## Cl4 Mg1 Rb2 (I4/mmm, #139)
a fit to the RPA's screening (on r²SCAN's bands) results
range-separation parameter: 1.27 Å⁻¹

## LiOH·H2O (C2/m)
HSE results
computed smallest direct gap: 6.88 eV

## SiO2: α-quartz with 2 N and 1 O added, structure c78e56
PBEsol results
total energy change from the initial state: -9.54 eV

## PrCoGe (P4/nmm), (001) surface
r²SCAN results
surface formation energy: 0.51 J/m²